Calculated properties

Compound  Symmetry  Theory  Remark  Bulk modulus [GPa]
InAlMn  No. 74  HSE  not the ground state  51
Pd8Si3Ge  No. 107  PET-OMat-S (machine-learned potential)  -  157
MgZn6O7  Imm2  MACE-MPA-0 (machine-learned potential)  -  128
AlZnSbS  No. 160  GGA-PBEsol  -  57
MgGa2Se4 (magnesium gallium selenide)  No. 121  PET-MAD-S 1.6 (machine-learned potential)  -  40
IrSi2  Cmce  PET-OMat-S (machine-learned potential)  -  180
Sc3GeTe2  No. 164  PET-OMAD-S (machine-learned potential)  -  69
InTlCs2O4  No. 10  GGA-PBEsol  -  86